Compound, Symmetry, Functional, Remark, Result
AlCo₃, P4/mmm, r2SCAN with spin-orbit coupling in second variation, -, μ_orb of the most magnetic atom (r2SCAN) 0.072 μB
Mn2VGe, Fm-3m, r2SCAN meta-GGA, -, magnetization M 1.2 μ_B/atom
Hg2Ru2O7, Fd-3m, r2SCAN+rVV10, -, E_form -0.9 eV per atom
RaFe₂O₃(OH)₂·9H₂O, P-1, r2SCAN+U+rVV10, -, volumetric mass density 2.95 g cm⁻³; energy relative to competing phases 37 meV per atom
La2SnO5, P63/mmc, r2SCAN+rVV10, -, volumetric mass density 5.88 g cm⁻³; energy relative to competing phases 292 meV per atom; E_coh per atom 6.13 eV per atom
CMn₇, P-1, r2SCAN meta-GGA, -, mean atomic volume 12 A^3/atom
ZnHfN, Pc, r2SCAN meta-GGA, -, volumetric mass density 10.78 g cm⁻³; energy relative to competing phases 56 meV per atom; E_coh per atom 5.43 eV per atom; Fermi-level density of states 0.17 per eV per atom
Cu6FeSbO8, C2/m, r2SCAN+U, -, largest atomic magnetic moment 4.00 μB; net magnetization 0.00 T; FM stabilisation energy against the most favourable competing order -5 meV per magnetic atom
Al₂Fe₂Mn, I4mm, r2SCAN meta-GGA, -, magnetization M 1.6 μ_B/atom
H₂Nb₈SbSn₅V₁₀, Pmmm, DFT (PBEsol), -, mean atomic volume 15 A^3/atom
BaNi₉, P-3, r2SCAN meta-GGA, the magnetic order is undecided, largest atomic magnetic moment 0.81 μB; net magnetization 0.48 T; absolute value of the spin polarization at E_F 69 %; FM stabilisation energy against the most favourable competing order 0.0 meV per magnetic atom
Mn2AuGa, Fm-3m, r2SCAN meta-GGA, -, magnetization M 0.0 μ_B/atom
nickel(II) molybdate (NiMoO₄), I4₁md, r2SCAN+U, -, volumetric mass density 5.62 g cm⁻³; energy relative to competing phases 80 meV per atom
SiS2, P21/c, HSE06 hybrid DFT, -, computed VBM–CBM gap 4.0 eV
O₇SnTiW, C2, r2SCAN+rVV10, -, mean atomic volume 11 A^3/atom
Ag6Au2Te3S, C2, r2SCAN+rVV10, -, magnetization M 0.0 μ_B/atom
FGe₂S₄, C2, r2SCAN+rVV10, -, volumetric mass density 3.04 g cm⁻³; energy relative to competing phases 34 meV per atom; E_coh per atom 3.77 eV per atom
Sn3Bi2, R-3m, r2SCAN+rVV10, -, E_form 0.1 eV per atom
NaMnO2, C2/c, r2SCAN meta-GGA, -, energy gain of the most stable altermagnetic configuration over the lowest non-altermagnetic one 0.1 meV per magnetic atom; average altermagnetic spin splitting 0.104 eV; max. AM spin splitting 0.27 eV
Zr5Al3C2, P63/mmc, r2SCAN meta-GGA, -, E_form -0.6 eV per atom
AsCo₂Ga, P2₁, r2SCAN meta-GGA, -, volumetric mass density 8.63 g cm⁻³; energy relative to competing phases 181 meV per atom; E_coh per atom 3.84 eV per atom; Fermi-level density of states 0.06 per eV per atom
NiO₅RhSc, P2₁/c, HSE06 hybrid DFT, -, computed minimum direct energy gap 1.25 eV; volumetric mass density 5.51 g cm⁻³
Ni4Pd4Te, I4/mmm, r2SCAN meta-GGA, -, magnetization M 0.4 μ_B/atom
Mo₃O₈, P2₁/c, r2SCAN+U, -, shear modulus G 14 GPa; tensile modulus 35 GPa